First-principles data

According to r²SCAN, Nb2CS MAX phase [#194] has a density of 6.91 g/cm³, an energy above competing phases of 17 meV/atom, a cohesive energy of 6.80 eV/atom and a states at Fermi level of 0.44 per eV per atom.